{"formula": "N_S–V_S complex with the vacancy across the layer in free-standing monolayer 2H-MoS2", "xc": "r2SCAN+rVV10", "remark": "a lower bound, as the guest's own compounds aren't counted; not checked against measurements", "E_f (q = 0, Mo-rich, μ_N from N2 gas) [eV]": 1.19, "E_f (q = 0, S-rich, μ_N from N2 gas) [eV]": 3.96}
{"formula": "O on Se's site in free-standing monolayer WSe2 (2H) under 2% biaxial compression", "xc": "rev-vdW-DF2", "remark": "not checked against measurements", "ΔHf(q = 0) vs O2 gas and solid Se [eV]": -2.16}
{"formula": "isolated Ti adatom on an unsupported GaSe monolayer", "xc": "r2SCAN+rVV10", "remark": "the same atoms are lower as another defect; not checked against measurements", "neutral-defect formation energy with μ_Ti from hcp Ti [eV]": 2.19}
{"formula": "substitutional defect Mg_Si in an unsupported MoSi2N4 sheet one monolayer thick", "xc": "r2SCAN+rVV10", "remark": "depends on the cell's size; not checked against measurements", "formation energy when neutral (from hcp Mg and diamond-structure Si) [eV]": 2.68}
{"formula": "O on N's site beside a vacancy of N in free-standing monolayer h-BN", "xc": "rev-vdW-DF2", "remark": "depends on the cell's size; not checked against measurements", "formation energy when neutral (from O2 gas and N2 gas) [eV]": 6.12}
{"formula": "Co_S in free-standing monolayer 2H-WS2", "xc": "r2SCAN+rVV10", "remark": "not checked against measurements", "formation energy when neutral (from hcp Co and α-S) [eV]": 4.30}
{"formula": "Sb adsorbed on free-standing single-layer 2H-MoTe2", "xc": "r2SCAN+rVV10", "remark": "not checked against measurements", "E_f(q = 0), referenced to bulk Sb [eV]": 2.39}
{"formula": "N on O's site in free-standing monolayer SnO", "xc": "DFT-HSE06", "remark": "a lower bound, as the guest's own compounds aren't counted; not checked against measurements", "E_f (q = 0, Sn-rich, μ_N from N2 gas) [eV]": 1.87, "E_f (q = 0, O-rich, μ_N from N2 gas) [eV]": 4.22}
{"formula": "Cl adsorbed on free-standing single-layer 2H-MoSe2", "xc": "r2SCAN+rVV10", "remark": "not checked against measurements", "neutral-state formation energy with gaseous Cl2 as the reference phase [eV]": 0.29}
{"formula": "Al substituting for Sn in free-standing monolayer 1T-SnS2", "xc": "r2SCAN+rVV10", "remark": "not checked against measurements", "formation energy when neutral (from fcc Al and α-Sn) [eV]": -0.17}
{"formula": "substitutional defect S_Se in an unsupported InSe sheet one monolayer thick", "xc": "r2SCAN+rVV10", "remark": "a lower bound, as the guest's own compounds aren't counted; not checked against measurements", "E_form (neutral, In-rich, α-S reservoir) [eV]": -1.27, "E_form (neutral, Se-rich, α-S reservoir) [eV]": -0.07}
{"formula": "vanadium on Hf's site beside a vacancy of S in free-standing monolayer 1T-HfS2", "xc": "r2SCAN+rVV10", "remark": "a lower bound, as the guest's own compounds aren't counted; not checked against measurements", "E_form of the neutral defect, Hf-rich, V reference: bcc bulk [eV]": 2.27, "E_form of the neutral defect, S-rich, V reference: bcc bulk [eV]": -0.33}
{"formula": "N substituting for Se in free-standing monolayer 1T-PtSe2", "xc": "DFT-HSE06", "remark": "a hybrid suits the metal reservoir poorly; a lower bound, as the guest's own compounds aren't counted; not checked against measurements", "E_f (q = 0, Pt-rich, μ_N from N2 gas) [eV]": 2.86, "E_f (q = 0, Se-rich, μ_N from N2 gas) [eV]": 3.64}
{"formula": "Se vacancy in freestanding monolayer 1T-HfSe2", "xc": "r2SCAN+rVV10", "remark": "depends on the cell's size; not checked against measurements", "E_f(q = 0), referenced to bulk Se [eV]": 3.41, "formation energy of the neutral defect under Hf-rich conditions [eV]": 1.21, "formation energy of the neutral defect under Se-rich conditions [eV]": 3.41}
{"formula": "F substituting for S in free-standing monolayer 1T-PtS2", "xc": "r2SCAN+rVV10", "remark": "a lower bound, as the guest's own compounds aren't counted; not checked against measurements", "E_f (q = 0, Pt-rich, μ_F from F2 gas) [eV]": -1.35, "E_f (q = 0, S-rich, μ_F from F2 gas) [eV]": -0.80}
{"formula": "Cu substituting for Zr in free-standing monolayer 1T-ZrS2", "xc": "DFT-HSE06", "remark": "not checked against measurements", "formation energy when neutral (from fcc Cu and hcp Zr) [eV]": 6.71}
{"formula": "S_int inside the layer in free-standing TiS3 monolayer", "xc": "DFT-HSE06", "remark": "the same atoms are lower as another defect; not checked against measurements", "neutral formation energy referenced to α-S [eV]": 2.40, "formation energy of the neutral defect under Ti-rich conditions [eV]": 3.89, "formation energy of the neutral defect under S-rich conditions [eV]": 2.40}